Computed values

According to r2SCAN with HSE06 band edges, α-FeSi2 on a BeTe (110) substrate (remark: this method failed a lab check: a barrier's change between two contacts on one III–V crystal; this method failed a lab check: a barrier's change between two nitrides or other such compounds on Si or Ge) has a φBn of 1.54 eV and a φBp of 0.87 eV.

According to r2SCAN+rVV10 with HSE06 band edges, a film of TiAl (101) on K-terminated KMgF3 (001) (cubic perovskite structure) (remark: the interface didn't stay intact) has a φBn of 3.00 eV.